Simulation summary

| Crystal | Space group | System | Method | Remark | Result |
|---|---|---|---|---|---|
| MnAu | Pm-3m | using the MnZn cell parameters | AM05 | - | net spin moment 0.00 Bohr magnetons per atom |
| VTiTe4 | P2/m | - | rVV10 | - | net spin moment 0.23 Bohr magnetons per atom |
| Hf5VC4 | P-3m1 | - | DFT (PBE) | doubtful: it includes the strain energy of another functional's geometry | formation enthalpy -0.61 eV per atom |
| calcite-type GaBO3 | R-3c | - | DFT (LDA) | - | compression modulus 218 GPa |
| Ba2YCu3O8 | P4/mmm | - | AM05 | - | DOS within ~0.4 eV of EF 0.566 states/eV per atom |
| Y3In2Al2GaN8 | Cm | -2.4% axial strain in the [100] direction | DFT (LDA) | - | calculated band gap Eg 1.23 eV |
| In4GaPAs4 | I4mm | +2.25% biaxial strain in the (001) plane | PET-OMat-S (machine-learned potential) | - | average volume per atom 23.4 A^3/atom |
| MnP-type WP | Pnma | - | RPBE | - | DOS within ~0.2 eV of EF 0.414 states/eV per atom |